Simulation summary

formula & symmetry & case & theory & remark & result \\
\hline
zirconium(IV) silicate (ZrSiO$_4$) & I4$_1$/amd & phosphorus substituting for silicon (PSi), net spin moment: 1 μB for charge -2, 0 μB for charge -3, metastable defect configuration for charge -3 & r2SCAN meta-GGA & one charge is never the lowest (negative U); one charge would lose its carrier to a band; from an extrapolated curve; such values missed their lab check & energy released on relaxing charge state -3 from the equilibrium geometry of charge state -2 to its own 0.92 eV; dimensionless Huang–Rhys coupling constant S for the defect relaxing in charge state -3 from its charge -2 geometry 22 \\
dititanium nitride (Ti$_2$N) & P4$_2$/mnm & (100) surface plane, anti-rutile-type structure, 19.7 Å slab, with a stepped cut in a cell of 3.02 × 9.87 Å, on one of the slab's two faces, for the Ti atom 1.69 Å below the outermost atom & r2SCAN meta-GGA & r2SCAN probably overstates the clean faces' magnetism & Bader charge 1.11 e; nearest Ti–N separation 2.044 angstrom; on-site magnetic moment m 0.08 μB \\
4H-carborundum & P6$_3$mc & vanadium substituting for silicon complexed with interstitial fluorine, 4H polytype, charge -2, spin 1, on the hexagonal site of Si, about Cs symmetry, nucleus: Si with 4 C at 1.84 to 1.89 Å, 3.08 Å from the atom with the most spin, mean of 3 alike & HSE06 hybrid DFT & the isotropic part lacks core polarization & Fermi-contact hyperfine coupling a for silicon-29 -14.8 MHz; anisotropic part b of the silicon-29 hyperfine interaction (where A∥ = a + 2b) -0.83 MHz \\
Mo5Si3 & I4/mcm & W5Si3-type structure, in tension along [001], other stresses relaxed & r2SCAN meta-GGA & past the first instability in r2SCAN & spacing of the Mo-Mo neighbours stretched most by the load at 10% strain in tension 2.692 angstrom; spacing of the Mo-Mo neighbours stretched most by the load at 12.5% strain in tension 2.753 angstrom; spacing of the Mo-Mo neighbours stretched most by the load at 15% strain in tension 2.814 angstrom; spacing of the Mo-Mo neighbours stretched most by the load at 17.5% strain in tension 2.875 angstrom; spacing of the Mo-Mo neighbours stretched most by the load at 20% strain in tension 2.937 angstrom; spacing of the Mo-Mo neighbours stretched most by the load at 22.5% strain in tension 2.998 angstrom \\
an O vacancy with added S near the interface of SiO2 on the polar faces of 4H-SiC & - & 0.7 Å into the amorphous SiO2 from interface 2, the C face, (000-1), of 4H-SiC against SiO2 & HSE06 hybrid DFT & one site in one model; shallow levels aren't counted & equilibrium charge state for E$_F$ = E$_{VBM}$ of 4H-SiC 1 e; stable charge state for E$_F$ at the 4H-SiC conduction band minimum 0.00 e \\
H-covered Si(001)-2×1 & - & reaction Si(SiH3)4(g) + H* → Si(SiH3)3* + SiH4(g) (exchange with a surface group; the two bonds swap partners) at a surface Si atom, 2.36 nm² cell & rev-vdW-DF2//r2SCAN+rVV10 & not checked against measurements & activation energy E$_a$ measured from the adsorbed state 2.51 eV; ΔE‡ relative to separated reactants 1.91 eV; transition-state energy relative to the adsorbed products 2.57 eV; effective barrier with desorption included (largest climb from any state to a later one along the reaction path) 2.51 eV \\
HF$_2$⁻-induced splitting of Si(GeH$_3$)(SiH$_3$)(OH)-GeH$_3$ (SiGe model cluster) at its Si–Ge bond under aqueous conditions & - & 3 extra explicit H2O, [etchant] = 1 M, associative pathway & PBE0-D3(BJ)/SMD//B3LYP-D4 & this method missed its lab check & ΔG$_{RC}$ relative to isolated reactants (T = 25 °C) 17.2 kJ mol⁻¹; G(TS1) − ΣG(isolated reactants) at 25 °C (Si–F bond formation and 2 H transfers) 60.8 kJ mol⁻¹; ΔG of the first intermediate (adduct) vs. separated reactants at 25 °C 42.0 kJ mol⁻¹; free energy of intermediate 2, with the bond cleaved and a new group on the centre, relative to the isolated reactants at 25 °C 49.3 kJ mol⁻¹; G(product complex) − G(separated reactants) at 25 °C -47.7 kJ mol⁻¹ \\
alpha-cristobalite SiO$_2$ (101) surface bearing 4.9 F per square nanometre & - & ligand transfer F* + PCl3 → Cl* + PFCl2, which hands Cl to a top Si atom (originally bonded to 3 O and 1 F), surface unit cell of 1.63 nm² & ωB97M-V//r2SCAN+rVV10 with a CCSD(T) cluster correction & r2SCAN+rVV10 missed its lab check on barriers & E$_a$ from the adsorbed state 2.46 eV; energy of the transition state relative to the isolated reactants 2.11 eV; E$_{TS}$ − E$_{products}$(ads) 2.09 eV; overall activation energy with desorption included, taken as the largest climb from any state to a later one 2.46 eV \\
monoclinic hafnium(IV) oxide & - & titanium-vacancy pair (TiHf–VO), O site type: 3 × Hf at mean 2.08 Å, spin polarization 2 μB at q = 0 and 1 μB at q = -1, metastable minimum used for q = -1 & r2SCAN meta-GGA & the spin is unsure; such barriers missed their lab check, and real ones can be far lower & classical electron capture barrier at charge 0 from the configuration coordinate diagram 0.00 eV; Marcus-theory energy barrier to electron capture, initial charge 0 0.00 eV \\
oxygen vacancy with 2 incorporated hydrogen atoms near the interface of monoclinic HfO$_2$(001) on amorphous SiO$_2$ & - & distance to interface 1 = 0.7 Å, in m-HfO$_2$ & HSE06 hybrid DFT & one site in one model; the passivant doesn't stay bonded at the defect; its depth differs with its charge & net spin moment, q = +4 0.00 μB \\
amorphous In-Ga-Zn oxide (In:Ga:Zn = 3:1:1) & - & O atom (bonded to 3 In and 1 Zn; 3.12 Å from the defect) at an O vacancy with one H 2.7 Å away (charge -1; as H on metal; the missing O was bonded to 4 In; the metals nearest to the vacant site are In at 1.9 Å, In at 2.3 Å, In at 2.6 Å, In at 2.7 Å and In at 2.8 Å) & HSE06 on r2SCAN geometries & such values missed their lab check; a learned potential made the glass; it may ionize in a larger cell; metals trap two of the electrons, and in HSE06 such forms are almost never as stable as charge +1 & nuclear quadrupole coupling constant C_Q of ¹⁷O -2.67 MHz \\
ordered Mg$_{0.5}$Zn$_{0.5}$Se & P$\bar{4}$m2 & cadmium substituting for magnesium (CdMg), ordered alloy & DD-RSH-CAM & a charge may not be stable & trap level E$_t$ − E$_v$ (+2/0) 0.05 eV; trap depth E$_c$ − E$_t$ (+2/0) 3.70 eV \\
amorphous In-Ga oxide (In:Ga = 3:1) & - & In atom (bonded to 4 O and 1 H; to 5 O without the defect; 1.91 Å from the defect) at an O vacancy holding one H (charge +1; as H on metal; the missing O was bonded to 3 In and 1 Ga; nearest metals In at 2.0 Å, In at 2.1 Å, Ga at 2.1 Å, In at 2.7 Å and Ga at 3.7 Å) & r2SCAN meta-GGA & such values missed their lab check, which had only other elements; a learned potential made the glass & ¹¹⁵In nuclear quadrupole coupling constant (C_Q) 133 MHz; η (EFG) 0.81 \\
gaseous PH2 & - & name: phosphorus dihydride & binary-encounter-Bethe (BEB) theory on G0W0 levels//ωB97X-D3(BJ) & not checked against measurements & k$_{iz}$ (Maxwellian, T$_e$ = 2 eV) 1.7e-16 m³/s; k$_{iz}$ (Maxwellian, T$_e$ = 3 eV) 1.4e-15 m³/s; k$_{iz}$ (Maxwellian, T$_e$ = 5 eV) 8.3e-15 m³/s; k$_{iz}$ (Maxwellian, T$_e$ = 10 eV) 3.9e-14 m³/s \\
gas-phase addition of CH$_3$OH to Nb((CH$_3$)$_3$CN)(N(CH$_3$)$_2$)3 to give Nb((CH$_3$)$_3$CNH)(N(CH$_3$)$_2$)3(CH$_3$O) (with CH$_3$OH as the second reactant) & - & - & transition-state theory with Eckart tunneling on r2SCAN-D4//ωB97X-D3(BJ) & not checked against measurements; may be far slower at low pressure & log10 of the bimolecular rate constant in cm³/(molecule·s) at 100 °C (high-pressure limit) -15.4; log10 of the bimolecular rate constant in cm³/(molecule·s) at 200 °C (high-pressure limit) -15.2; log10 of the bimolecular rate constant in cm³/(molecule·s) at 300 °C (high-pressure limit) -15.1; log10 of the bimolecular rate constant in cm³/(molecule·s) at 400 °C (high-pressure limit) -14.9 \\
amorphous In-Zn-O with In:Zn = 1:2 & - & O atom (bonded to 3 In at 2.08 to 2.16 Å), defect-free, melt-quenched sample 5 & HSE06 on r2SCAN geometries & such values missed their lab check; a learned potential made the glass & nuclear quadrupole coupling constant C_Q of ¹⁷O 5.25 MHz \\
germanium-I & - & arsenic–vacancy pair (AsGe–VGe), at the measured lattice, charge 0, spin 1/2, about Cs symmetry, nucleus: Ge with 4 Ge at 2.44 to 2.48 Å, 2.48 Å from the atom with the most spin, mean of 2 alike & HSE06 hybrid DFT & probably depends on the cell's size; sensitive to the k-mesh; rough, as it's sensitive to the k-mesh; the isotropic part lacks core polarization & isotropic ⁷³Ge hyperfine constant -6.43 MHz; ⁷³Ge axial hyperfine parameter b (defined by A∥ = a + 2b) -2.45 MHz \\
vacancy-compensated Ga-doped ZrO$_2$ in the antipolar Pbca structure, 12.5% Ga on cation sites, 3.12% V_O on O sites & - & -2% biaxial strain relative to the polar phase's (001) plane, lowest-energy orientation for this phase, one Zr$_{28}$Ga$_4$O$_{62}$ SQS cell & HSE06 on r2SCAN+rVV10 geometries & not checked against measurements & computed bandgap energy (counting any defect levels) 5.18 eV \\
amorphous In-Ga-O with In:Ga = 2:1 & - & O atom (bonded to 4 In; 3.29 Å from the defect) at an O vacancy (charge +2; the missing O was bonded to 1 In and 2 Ga; nearest metals Ga at 2.1 Å, Ga at 2.2 Å, In at 2.3 Å, Ga at 3.2 Å and In at 3.5 Å) & r2SCAN meta-GGA & not checked against measurements; a learned potential made the glass; without the cell's charged background, about 0.2 eV higher per unit of positive charge; with the core hole its sign may differ & O 1s binding energy shift without final-state effects, relative to the O average in the defect-free film 0.32 eV; initial-state oxygen 1s core-electron binding energy minus that of the same atom without the defect 0.13 eV \\
molybdenum (Mo) & Im$\bar{3}$m & random substitution of molybdenum by palladium, c = 3.0/100 per lattice site & DFT (PBEsol) & - & DOS at E$_F$ 0.63 states/(eV atom) \\
polar orthorhombic (Pca21) Hf0.5Zr0.5O2 with Sc on 6.25% of the cation sites and P on 6.25% of the cation sites & - & stress-free, one quasi-random Hf14Zr14Sc2P2O64 cell, single domain, axis 1 the long one and 3 along the polarization as counted from fluorite & r2SCAN+rVV10 & not checked against measurements; linear only in small strains & piezoelectric stress constant e31 -0.87 C m⁻²; piezoelectric stress constant e32 -1.40 C m⁻²; piezoelectric stress constant e15 0.31 C m⁻²; piezoelectric stress constant e24 0.84 C m⁻² \\
aqueous equilibrium [Cd(SO4)(H2O)5] + SO4²⁻ ⇌ [Cd(SO4)2(H2O)4]²⁻ + H2O & - & ligand, in any protonation state: sulfate & ωB97M-V/SMD//B3LYP-D4 with 12 explicit outer waters & this method missed its lab check; the method's mean absolute error on like measurements is 2.5 log units & lg K for complex formation at 25 °C -1.6; standard-state reaction Gibbs free energy (25 °C) 8.9 kJ mol⁻¹ \\
reaction Ti(CH3CH(CH3)O)* → Ti(CH3CH(CH2)O)* + H* on Si/Ti-terminated C54-TiSi2(131) (axes a < b < c) & - & - & harmonic transition-state theory on optB88-vdW//rev-vdW-DF2 & the same calculation in rev-vdW-DF2 missed its lab check on barriers; the barrier may be too low, as DFT didn't follow the whole path & log10 of the forward rate constant in s⁻¹ at 200 °C 7.1; log10 of the forward rate constant in s⁻¹ at 300 °C 8.0; log10 of the forward rate constant in s⁻¹ at 400 °C 8.7; log10 of the reverse rate constant in s⁻¹ at 300 °C, per site at unit coverages 10.1 \\
a Ga dangling bond (backed by three As) near the interface of Al2O3 on In0.5Ga0.5As(110) & - & 1.2 Å into the In0.5Ga0.5As from interface 1, the upper (110) face of In0.5Ga0.5As against Al2O3, total charge 0, reaction: Ga-H → bare Ga + H in a nearby bond & r2SCAN + harmonic transition-state theory & one path at one site in one model; the bonds that change differ from those named; an end point may not be fully relaxed; the path dips below its end; only H's modes are counted; no tunnelling; not checked against measurements & deuterium kinetic isotope effect (k$_H$/k$_D$) for the backward reaction at 125 °C 1.9; deuterium kinetic isotope effect (k$_H$/k$_D$) for the backward reaction at 400 °C 1.6 \\